First-principles data

Pt(CO)(PF<sub>3</sub>)⁺ + CO + 2e⁻ channel in electron ionization of gas-phase Pt(CO)<sub>2</sub>(PF<sub>3</sub>); r2SCAN-D4//ωB97X-D3(BJ) (remark: not checked against measurements); thermodynamic threshold (T = 0 K): 10.30 eV
gas-phase dissociative electron attachment e⁻ + SnCl2(NCMe) → SnCl(NCMe)⁻ (as loosely held pieces) + Cl, NCMe: acetonitrile; CCSD(T)//ωB97X-D3(BJ) (remark: not checked against measurements); thermodynamic threshold (T = 0 K): 2.64 eV
electron-induced dipolar dissociation (DD) of an isolated TaS molecule into Ta⁺ and S⁻; ωB97M-V//ωB97X-D3(BJ) (remark: not checked against measurements; a ground state's spin is unsure; an atom's spin-orbit lowering may be too small); thermodynamic threshold (T = 0 K): 10.81 eV
gas-phase dissociative ionization e⁻ + GaCl2(dmae) → GaCl2 + dmae⁺ (rearranged) + 2 e⁻, dmae: 2-dimethylaminoethoxo; ωB97M-V//ωB97X-D3(BJ) (remark: not checked against measurements); thermodynamic threshold (T = 0 K): 9.61 eV